* Hf3NbFe4 [P4/mmm]: PBEsol theoretical electronic band gap 0.00 eV